1. TaTi2W3C3 in P3m1: PBEsol room-temperature resistivity 34.2 μΩ·cm
2. GaAlNAs in P2221, -1% biaxial strain in the (010) plane: PBEsol room-temperature resistivity 58.9 μΩ·cm